Calculated properties

Formula; Symmetry; Case; Method; Remark; Highest zone-center phonon frequency [cm-1]
rhombohedral CoPt3Al4; R3, rhombohedral; at p = 4.5 GPa; DFT (PBEsol); without LO-TO splitting; 387
rhombohedral Zn5Se2Te3; R3m, rhombohedral; -; PET-OMAD-S+D3(BJ) (machine-learned potential); without LO-TO splitting; 233
rhombohedral Na2CaGeCl6; R3, rhombohedral; -0.75% (0001) biaxial strain; r2SCAN meta-GGA; without LO-TO splitting; 242
orthorhombic Ag5Pt; Pmmm, orthorhombic; -; MACE-MPA-0 (machine-learned potential); without LO-TO splitting; 150